First-principles data

Formula  Symmetry  System  Method  Remark  Result
Y6Ru5Rh  Cmmm  Ru 3d core level, reference: ruthenium, in space group 194  DFT-r2SCAN  -  binding energy with respect to E$_{F}$ 278.48 eV; shift in binding energy -1.52 eV; initial-state contribution to the binding energy shift -1.72 eV; screening contribution to the core-level shift 0.20 eV
Sr$_{2}$MoO$_{4}$  Immm, orthorhombic  XPS O 1s signal, reference: IrO2, in space group 136  DFT-r2SCAN  -  binding energy with respect to E$_{F}$ 529.78 eV; shift in binding energy -0.22 eV; initial-state contribution to the binding energy shift -0.77 eV; screening contribution to the core-level shift 0.55 eV
CaPd2P2  I4/mmm  P 2p3/2 core level  DFT-HSE06  -  binding energy with respect to E$_{F}$ 129.32 eV
HfIrGe  Pnma, orthorhombic  XPS Ge 3d signal, reference: germanium, in space group 227  DFT-r2SCAN  -  binding energy with respect to E$_{F}$ 28.73 eV; shift in binding energy -0.63 eV; initial-state contribution to the binding energy shift -0.35 eV; screening contribution to the core-level shift -0.28 eV
rock-salt tantalum carbide  Fm$\bar{3}$m, cubic  XPS Ta 4f7/2 signal  DFT-HSE06  -  binding energy with respect to E$_{F}$ 23.44 eV
AuCu3-type LaPd$_{3}$  -  XPS La 3d5/2 signal  DFT-HSE06  -  binding energy with respect to E$_{F}$ 828.05 eV
δ-MoN  P63mc  N 1s core level, reference: TiN, in space group 225  DFT-r2SCAN  -  binding energy with respect to E$_{F}$ 397.52 eV; shift in binding energy 0.35 eV; initial-state contribution to the binding energy shift 0.49 eV; screening contribution to the core-level shift -0.14 eV
MgSn$_{4}$Te$_{5}$  R$\bar{3}$m, rhombohedral  XPS Mg 2p signal, reference: magnesium, in space group 194  DFT-r2SCAN  -  binding energy with respect to E$_{F}$ 50.99 eV; shift in binding energy 1.49 eV; initial-state contribution to the binding energy shift 1.36 eV; screening contribution to the core-level shift 0.13 eV
molybdenum ditelluride  P2$_{1}$/m, monoclinic  XPS Te 3d signal, reference: NiTe2, in space group 164  DFT-r2SCAN  -  binding energy with respect to E$_{F}$ 572.52 eV; shift in binding energy -0.10 eV; initial-state contribution to the binding energy shift -0.51 eV; screening contribution to the core-level shift 0.41 eV
A15 Nb$_{3}$Rh  -  XPS Rh 3d signal, reference: rhodium, in space group 225  DFT-r2SCAN  -  binding energy with respect to E$_{F}$ 307.55 eV; shift in binding energy 0.35 eV; initial-state contribution to the binding energy shift 0.16 eV; screening contribution to the core-level shift 0.19 eV
Zr$_{5}$Ge$_{3}$  P6$_{3}$/mcm, hexagonal  XPS Ge 3d signal, reference: germanium, in space group 227  DFT-r2SCAN  -  binding energy with respect to E$_{F}$ 28.32 eV; shift in binding energy -1.04 eV; initial-state contribution to the binding energy shift -0.84 eV; screening contribution to the core-level shift -0.20 eV
CrB-type strontium monogermanide  -  XPS Ge 3d signal, reference: germanium, in space group 227  DFT-r2SCAN  -  binding energy with respect to E$_{F}$ 28.82 eV; shift in binding energy -0.54 eV; initial-state contribution to the binding energy shift -0.29 eV; screening contribution to the core-level shift -0.24 eV
rock-salt lanthanum bismuthide  -  XPS Bi 4f7/2 signal  DFT-HSE06  The crystal has few states at the Fermi level, so the lifted electron may raise that level in the supercell, and the energy with it. In r2SCAN such crystals' lines lay up to 0.8 eV above those with the electron taken out  binding energy with respect to E$_{F}$ 154.82 eV
CsCl-type RuSi  Pm-3m  Si 2p core level, reference: silicon, in space group 227  DFT-r2SCAN  -  binding energy with respect to E$_{F}$ 100.20 eV; shift in binding energy 1.41 eV; initial-state contribution to the binding energy shift 1.69 eV; screening contribution to the core-level shift -0.28 eV
AlB2-type tantalum diboride  -  XPS Ta 4f signal, reference: tantalum, in space group 229  DFT-r2SCAN  -  binding energy with respect to E$_{F}$ 23.58 eV; shift in binding energy 1.98 eV; initial-state contribution to the binding energy shift 1.91 eV; screening contribution to the core-level shift 0.07 eV
AlTi$_{3}$N$_{4}$  Pm$\bar{3}$m, cubic  XPS Al 2p signal, reference: aluminium, in space group 225  DFT-r2SCAN  -  binding energy with respect to E$_{F}$ 75.59 eV; shift in binding energy 2.89 eV; initial-state contribution to the binding energy shift 2.01 eV; screening contribution to the core-level shift 0.88 eV
ε-Ag3Sn  Pmmn  Sn 3d core level, reference: white tin, in space group 141  DFT-r2SCAN  -  binding energy with respect to E$_{F}$ 484.99 eV; shift in binding energy 0.09 eV; initial-state contribution to the binding energy shift 0.10 eV; screening contribution to the core-level shift -0.02 eV
L12 Cu$_{3}$Au  Pm$\bar{3}$m, cubic  XPS Au 4f signal, reference: gold, in space group 225  DFT-r2SCAN  -  binding energy with respect to E$_{F}$ 84.61 eV; shift in binding energy 0.61 eV; initial-state contribution to the binding energy shift 0.71 eV; screening contribution to the core-level shift -0.10 eV
Pt$_{3}$In$_{2}$  P6$_{3}$/mmc, hexagonal  XPS In 3d signal, reference: indium, in space group 139  DFT-r2SCAN  -  binding energy with respect to E$_{F}$ 443.73 eV; shift in binding energy -0.17 eV; initial-state contribution to the binding energy shift -0.47 eV; screening contribution to the core-level shift 0.30 eV
La$_{3}$TiSb$_{5}$  P6$_{3}$/mcm, hexagonal  XPS La 3d5/2 signal  DFT-HSE06  -  binding energy with respect to E$_{F}$ 826.75 eV
lautite (CuAsS)  Pnma, orthorhombic  XPS As 3d signal, reference: arsenic, in space group 166  DFT-r2SCAN  -  binding energy with respect to E$_{F}$ 42.08 eV; shift in binding energy 0.38 eV; initial-state contribution to the binding energy shift 0.48 eV; screening contribution to the core-level shift -0.10 eV
RuSn$_{2}$  I4/mcm, tetragonal  XPS Sn 3d5/2 signal  DFT-HSE06  -  binding energy with respect to E$_{F}$ 482.18 eV
enargite-type Cu$_{3}$SbS$_{4}$  -  XPS Cu 2p signal, reference: copper, in space group 225  DFT-r2SCAN  -  binding energy with respect to E$_{F}$ 932.50 eV; shift in binding energy -0.20 eV; initial-state contribution to the binding energy shift -0.80 eV; screening contribution to the core-level shift 0.60 eV
Pt$_{2}$Te$_{3}$  R$\bar{3}$m, rhombohedral  XPS Pt 4f signal, reference: platinum, in space group 225  DFT-r2SCAN  -  binding energy with respect to E$_{F}$ 72.15 eV; shift in binding energy 1.08 eV; initial-state contribution to the binding energy shift 0.43 eV; screening contribution to the core-level shift 0.65 eV